Simulation summary

According to RPBE, a single Mo adatom on fcc Co(111) has a shortest distance to an Co atom at the most stable adsorption site of 2.22 Å, an adatom height at the lowest-energy site, relative to the outermost atom of the clean surface of 1.62 Å, a q_Bader at the most stable adsorption site of 0.38 e, an adatom local spin magnetic moment, magnitude, by Hirshfeld analysis at the energetically most favourable site of 0.96 μ_B and a hcp-hollow energy minus fcc-hollow energy of -0.317 eV.
At the r²SCAN+rVV10 level, a gain peak (mostly the O-H stretch of weakly hydrogen-bonded OH bonded to Hf) in the infrared difference spectrum (after less before, reacting groups only, field normal to the surface, 20 cm-1 line width) of the step Mo(CO)6 → Mo(CO)5* + CO on hydroxylated monoclinic HfO2(-111), with 2.3 terminal OH and 2.3 bridging OH per nm² (1.3 nm² cell) (remark: not checked against measurements; the product may have lower forms) shows an IR intensity gained per cell (single-line equivalent at equal height) of 6.4 km/mol.